At the r2SCAN meta-GGA level, InAl4N2P3 [#160] shows a computed Eg^dir of 0.238 eV.